Calculated properties

hybrid DFT (HSE06) run on monoclinic ZrO2 [P21/c], C on O's site next to Si on Zr's site, charge -1, spin 1/2, on the O site with 4 Zr at a mean 2.21 Å, about C1 symmetry, nucleus: Zr with 6 O at 2.03 to 2.35 Å and 1 C at 2.35 Å, 2.35 Å from the atom with the most spin (remark: this charge is never the stable one) finished: f-orbital spin population in the atom's PAW sphere = 0.001 electrons
hybrid DFT (HSE06) run on HfZrO4 [Pc], S on O's site, polar orthorhombic phase, Hf and Zr in alternate (001) planes, charge +3, spin 1/2, on the O site with 2 Hf and 1 Zr at a mean 2.11 Å, about C1 symmetry, nucleus: Zr with 7 O at 1.97 to 2.37 Å, 4.38 Å from the atom with the most spin (remark: this charge is never the stable one) finished: f-orbital spin population in the atom's PAW sphere = 0.001 electrons
hybrid DFT (HSE06) run on ZrSiO4 [I41/amd], La on Zr's site next to N on O's site, charge +1, spin 1/2, about C1 symmetry, nucleus: Zr with 7 O at 2.04 to 2.50 Å and 1 N at 2.26 Å, 2.26 Å from the atom with the most spin (remark: a lower, rearranged state exists) finished: f-orbital spin population in the atom's PAW sphere = 0.001 electrons
hybrid DFT (HSE06) run on low quartz (silicon dioxide), carbon replacing oxygen neighboring zirconium replacing silicon, charge +1, spin 1/2, about C1 symmetry, nucleus: Zr with 5 O at 1.89 to 2.58 Å and 1 C at 2.13 Å, part of the defect, 2.13 Å from the atom with the most spin (remark: a lower, rearranged state exists) finished: f-orbital spin population in the atom's PAW sphere = 0.001 electrons